* AlHCl* dissociation to AlCl* + H* on the RhAl(110) surface exposing both Al and Rh: r2SCAN+rVV10//rev-vdW-DF2 (remark: this method puts whole depositions too far uphill; a bond is so stretched that an adsorbate may be little more than its pieces) ΔE$_{r}$ (each adsorbed species calculated separately) -0.12 eV
* reaction Mo((CH3)3CN)* → Mo(CH3C(CH2)(CH3)N)* + H* on Si-terminated hexagonal MoSi2(10-11): rev-vdW-DF2 (remark: this method puts whole depositions too far uphill) ΔE$_{r}$ (each adsorbed species calculated separately) -0.02 eV
* amorphous hydrogenated silicon-rich nitride (SiN:H) with 13 atomic percent hydrogen (simulation cell Si$_{52}$N$_{56}$H$_{16}$), reaction Si-N + NH3 → Si-NH2 + H-N of one molecule with one Si-N bond, one representative 1.71 Å bond, attacked Si coordinated by 1 H and 3 N, leaving N by 3 Si at 115° and 118° to that bond: PBE0-D3(BJ) on r2SCAN+rVV10 geometries (remark: the same calculation in r2SCAN+rVV10 missed its lab check on reaction energies; the glass is a bond-switching model; other bonds change too; the attacked bond doesn't fully break; includes a lasting rearrangement of the glass) reaction energy ΔE referenced to the isolated molecule and the bare glass, negative if favorable 1.29 eV
* W native oxide, modeled as a-WO$_{3}$ with 4.1 OH/nm², reaction Hf(OiPr)4 → Hf(OiPr)3* + OiPr* (Hf(OiPr)4 = tetraisopropoxohafnium), cell footprint 1.46 nm²: ωB97M-V//r2SCAN+rVV10 (remark: not checked against measurements; one patch of a glass that a learned potential made) energy change of reaction from isolated reactants to adsorbed products -1.47 eV
* IrI* → Ir* + I* on the Al,Ir-terminated (110) face of IrAl: RPBE//rev-vdW-DF2 (remark: this method puts whole depositions too far uphill) ΔE$_{r}$ (each adsorbed species calculated separately) 0.36 eV
* surface reaction CH$_{3}$CH$_{2}$OH_ads → CH$_{3}$CHOH_ads + H_ads on Mo(110) with 1.8 × 10¹⁴ cm⁻² of preadsorbed CH$_{2}$CHCHCH$_{2}$, 1.12 nm² of surface per periodic cell: r2SCAN+rVV10//rev-vdW-DF2 (remark: not checked against measurements) ΔE$_{r}$ (each adsorbed species calculated separately) -0.57 eV
* Br atom transfer from adsorbed CH$_{3}$Br to the Si-terminated C54-TiSi$_{2}$(111) surface, leaving CH$_{3}$*: rev-vdW-DF2 (remark: not checked against measurements) ΔE$_{r}$ (each adsorbed species calculated separately) -1.26 eV
* amorphous HfO$_{2}$ film surface with an areal OH density of 6.7/nm², reaction [I]* + HfCp(NMe2)3 → NMe2* + [I]Hf(C5H5)(NMe2)2 (HfCp(NMe2)3 = (cyclopentadienyl)tris(dimethylamido)hafnium) at a full inhibitor layer of iodoethane (bound by EtI → C2H5* + I*; 1.7 per nm²), less one molecule per cell,, cell footprint 1.19 nm²: HSE06-D3(BJ)//r2SCAN+rVV10 (remark: not checked against measurements; in the adsorbed product the ligand only bridges to the surface; one patch of a glass that a learned potential made) energy change of reaction from isolated reactants to adsorbed products -0.31 eV
* the reaction Ni(Me-amd)* + H* → Ni* + HMe-amd* on Al/Ni-terminated NiAl(110), HMe-amd: N,N'-dimethylacetamidine, Me-amd: N,N'-dimethylacetamidinate: rev-vdW-DF2 (remark: this method puts whole depositions too far uphill) ΔE$_{r}$ (each adsorbed species calculated separately) 0.57 eV
* elementary step *OH → *H + *O on the Si-terminated (110) surface of Mo$_{3}$Si: rev-vdW-DF2 (remark: not checked against measurements) ΔE$_{r}$ (each adsorbed species calculated separately) 0.04 eV
* reaction Rh(EtCp)(chd)* + O* → Rh(cyclo[C(CHCH3)CHCHCHCH])(chd)* + OH* on Rh(111), chd: 1,3-cyclohexadiene: rev-vdW-DF2 (remark: this method puts whole depositions too far uphill) ΔE$_{r}$ (each adsorbed species calculated separately) -1.85 eV
* amorphous Si$_{3}$N$_{4}$ surface with 4.3 NH$_{2}$ nm⁻² and 4.3 NH nm⁻², reaction N-H* + SiCl4 → N-SiCl3* + HCl, cell footprint 1.16 nm²: optB88-vdW//r2SCAN+rVV10 (remark: not checked against measurements; its edge-sharing tetrahedra may be unusually reactive; one patch of a glass that a learned potential made; the slab has a lower form) overall reaction energy, separated reactants to separated products -0.63 eV
* clean (0001) facet of Ru, reaction C2H3O2* → CH3* + CO2 at a full inhibitor layer of acetic acid (bound by AcOH → C2H3O2* + ½ H2; 7.6 per nm²), cell footprint 1.57 nm²: RPBE//r2SCAN+rVV10 (remark: r2SCAN+rVV10 missed its lab check on layers' densities and losses; other bonds change too; the gaseous product is hardly bound there) reaction energy with products adsorbed 3.70 eV
* CuAl$_{2}$(001) surface reaction C$_{2}$H$_{5}$* → C$_{2}$H$_{4}$* + H* (θ phase, Al-terminated slab, 10.9 at./nm² of preadsorbed N), 1.46 nm² of surface per periodic cell: optB88-vdW//rev-vdW-DF2 (remark: not checked against measurements; the surface itself rearranges; may include a further rebuilding of the surface) ΔE$_{r}$ (each adsorbed species calculated separately) 0.90 eV
* H-transfer step from adsorbed CH$_{2}$C(O)O to the Ir(111) surface, CH$_{2}$C(O)O* → CHC(O)O* + H*: r2SCAN+rVV10//rev-vdW-DF2 (remark: not checked against measurements) ΔE$_{r}$ (each adsorbed species calculated separately) 0.24 eV
* Ni(CO)$_{2}$ dissociation into Ni(CO) and CO on the Ni-terminated (100) surface of δ-Ni$_{2}$Si (lattice axes b < a < c): rev-vdW-DF2 (remark: this method puts whole depositions too far uphill) ΔE$_{r}$ (each adsorbed species calculated separately) -0.34 eV
* the reaction CH3CH2O* → CH3CHO* + H* on W(110): rev-vdW-DF2 (remark: not checked against measurements) ΔE$_{r}$ (each adsorbed species calculated separately) -0.30 eV
* clean (111) facet of Cu, reaction [C5H7O2]* + HfI4 → I* + [C5H7O2]HfI3* at a full inhibitor layer of acetylacetone (enol) (bound by Hacac → C5H7O2* + ½ H2; 2.7 per nm²), cell footprint 1.48 nm²: rev-vdW-DF2//r2SCAN+rVV10 (remark: not checked against measurements; a product has no bond to the surface, and might desorb) energy change of reaction from isolated reactants to adsorbed products -2.82 eV
* hydrogen-passivated silicon (110) surface outside the reaction site, reaction Si2H5* → SiH* + SiH4(g) (elimination from an adsorbed fragment; the group's SiH3 leaves with one of its own H atoms) at two bonded surface atoms (Ge-Si2H5 and Ge-H), cell cross-section 1.25 nm² parallel to the surface: RPBE//r2SCAN+rVV10 (remark: not checked against measurements) reaction energy including product desorption 1.59 eV
* decomposition of adsorbed SiI$_{3}$OC(CH$_{3}$)(CHC(CH$_{3}$)(O)) to adsorbed SiI$_{2}$OC(CH$_{3}$)(CHC(CH$_{3}$)(O)) and an adsorbed iodine atom on the silicon-terminated (011) surface of RhSi in the MnP structure (indexed with b < a < c): optB88-vdW//rev-vdW-DF2 (remark: not checked against measurements; a lower, chelated state may have been missed) ΔE$_{r}$ (each adsorbed species calculated separately) -1.60 eV
* hydrogenated amorphous silicon carbide (SiC:H) with 42% H (modelled as Si40C44H60), reaction Si-C + NH3 → Si-NH2 + H-C of one molecule with one Si-C bond, lowest found in a search over such bonds: PBE0-D3(BJ) on r2SCAN+rVV10 geometries (remark: the same calculation in r2SCAN+rVV10 missed its lab check on reaction energies; the glass is a bond-switching model) reaction energy ΔE referenced to the isolated molecule and the bare glass, negative if favorable -1.10 eV
* the reaction SiCl2I* → SiCl2* + I* on Si-terminated NiSi2(111): optB88-vdW//rev-vdW-DF2 (remark: not checked against measurements) ΔE$_{r}$ (each adsorbed species calculated separately) -0.01 eV
* reaction Si2* → 2 Si* on Si-terminated PtSi(011) (axes b < a < c): RPBE//rev-vdW-DF2 (remark: not checked against measurements) ΔE$_{r}$ (each adsorbed species calculated separately) 0.13 eV
* surface reaction SiH$_{2}$I(a) → SiH$_{2}$(a) + I(a) on the Si termination of TiSi(210) (unit cell axes b < c < a): RPBE//rev-vdW-DF2 (remark: not checked against measurements) ΔE$_{r}$ (each adsorbed species calculated separately) 0.00 eV
* Si(100)-(2×1), with one H on each dimer atom, carrying the product of Si-H* + RuCpEt(CO)2 → Si-RuEt(CO)2* + CpH, reaction RuEt(CO)2* + H2 → RuH(CO)2* + C2H6 (with further changes of bonds), cell footprint 1.18 nm²: optB88-vdW//r2SCAN+rVV10 (remark: not checked against measurements; other bonds change too) energy change of reaction from isolated reactants to adsorbed products -0.82 eV, overall reaction energy, separated reactants to separated products -0.58 eV, desorption energy E$_{des}$ of the gas-phase product 0.24 eV
* amorphous Al$_{2}$O$_{3}$ film surface with an areal OH density of 7.2/nm², reaction O-H* + Hf(NMe2)4 → O-Hf(NMe2)3* + HNMe2 (Hf(NMe2)4 = tetrakis(dimethylamido)hafnium) at a full inhibitor layer of bis(dimethylamino)dimethylsilane (bound by SiMe2(NMe2)2 + H* → SiC4H12N* + C2H7N; 1.8 per nm²), less one molecule per cell,, cell footprint 1.11 nm²: optB88-vdW//r2SCAN+rVV10 (remark: not checked against measurements; one patch of a glass that a learned potential made; other bonds change too; the slab has a lower form) energy change of reaction from isolated reactants to adsorbed products -3.51 eV, overall reaction energy, separated reactants to separated products -1.80 eV
* hydroxylated rutile SnO2(110), with 4.7 terminal OH and 4.7 bridging OH per nm², reaction SiMe3(NMe2) → SiC5H15N(H)* (in which the surface's O-H bond parts, with what it took from the surface in brackets; SiMe3(NMe2) = (dimethylamino)trimethylsilane), cell footprint 1.29 nm²: ωB97M-V//r2SCAN+rVV10 (remark: not checked against measurements; sensitive to the slab's thickness) energy change of reaction from isolated reactants to adsorbed products -1.02 eV
* splitting of surface-bound N$_{2}$H$_{4}$ into surface-bound NH$_{2}$NH and one hydrogen adatom on the (001) face of beta-Mo$_{2}$N terminated by molybdenum and nitrogen: rev-vdW-DF2 (remark: not checked against measurements) ΔE$_{r}$ (each adsorbed species calculated separately) -0.65 eV
* transfer of (CH$_{3}$)$_{3}$CN from adsorbed Ta((CH$_{3}$)$_{3}$CN) onto the Si-terminated TaSi$_{2}$(10-12) surface leaving Ta as an adatom: optB88-vdW//rev-vdW-DF2 (remark: this method puts whole depositions too far uphill) ΔE$_{r}$ (each adsorbed species calculated separately) 0.66 eV
* the reaction CH3OH* → CH2OH* + H* on Al-terminated Al3Ta(110): rev-vdW-DF2 (remark: not checked against measurements) ΔE$_{r}$ (each adsorbed species calculated separately) 0.39 eV
* otherwise bare GaN(10-10), reaction CH3* + H* → CH4(g) (recombinative desorption) at two bonded surface atoms (Sc-CH3 and N-H), cell cross-section 1.32 nm² parallel to the surface: ωB97M-V//r2SCAN+rVV10 (remark: not checked against measurements) reaction energy including product desorption 0.79 eV
* amorphous SiO$_{2}$ with a methylated surface, used as a model of SiOCH, having 2.8 Si-CH$_{3}$ and 1.4 OH per square nanometer, reaction Ru(tmm)(CO)3 → Ru(tmm)(CO)2* + CO (Ru(tmm)(CO)3 = tricarbonyl(trimethylenemethane)ruthenium) at a full inhibitor layer of butyl(dimethylamino)dimethylsilane (bound by SiMe2(nBu)(NMe2) + H* → SiC6H15* + C2H7N; 0.7 per nm²), cell footprint 1.45 nm²: HSE06-D3(BJ)//r2SCAN+rVV10 (remark: not checked against measurements; one patch of a glass that a learned potential made; the slab may have a lower form) energy change of reaction from isolated reactants to adsorbed products 1.32 eV, overall reaction energy, separated reactants to separated products 1.54 eV